Computed values

Compound, Symmetry, Method, Radius of the exciton by the Wannier-Mott model [Å], Binding energy of the exciton by the Wannier-Mott model [eV]
MoSI, No. 216, the Wannier-Mott model (on r2SCAN's masses and permittivity), 6.8, 0.124
ordered Zn₂SeI₁.₅Br₀.₅, No. 25, the Wannier-Mott model (on r2SCAN's masses and permittivity), 15.0, 0.099
chalcopyrite copper gallium ditelluride, -, the Wannier-Mott model (on r2SCAN's masses and permittivity), 110.9, 0.006
ordered CuGaTe₁.₅S₀.₅, No. 8, the Wannier-Mott model (on r2SCAN's masses and permittivity), 68.2, 0.010
Ag2ZnSiS4, Pc, the Wannier-Mott model (on r2SCAN's masses and permittivity), 17.6, 0.070
K2Se3, Immm, the Wannier-Mott model (on r2SCAN's masses and permittivity), 11.7, 0.089
ordered SrMg₁.₅Cd₀.₅As₂, No. 156, the Wannier-Mott model (on r2SCAN's masses and permittivity), 50.0, 0.018
lithium copper oxide LiCu₃O₂, No. 49, the Wannier-Mott model (on r2SCAN's masses and permittivity), 11.2, 0.089
SrBi3O4Br3, I4mm, the Wannier-Mott model (on r2SCAN's masses and permittivity), 9.0, 0.141
Sn₂SeCl₂, No. 164, the Wannier-Mott model (on r2SCAN's masses and permittivity), 16.4, 0.058
2H-LiNbSe2, P63/mmc, the Wannier-Mott model (on r2SCAN's masses and permittivity), 15.7, 0.039
Sn2TeCl2, P-3m1, the Wannier-Mott model (on r2SCAN's masses and permittivity), 16.4, 0.050
CuZn₄Te₄Br, No. 8, the Wannier-Mott model (on r2SCAN's masses and permittivity), 38.2, 0.026
ordered Cd₀.₅Zn₀.₅S, No. 122, the Wannier-Mott model (on r2SCAN's masses and permittivity), 24.5, 0.054
potassium bismuth oxide KBiO₂, No. 15, the Wannier-Mott model (on r2SCAN's masses and permittivity), 5.8, 0.305
barium tin nitride BaSnN₂, No. 194, the Wannier-Mott model (on r2SCAN's masses and permittivity), 31.5, 0.027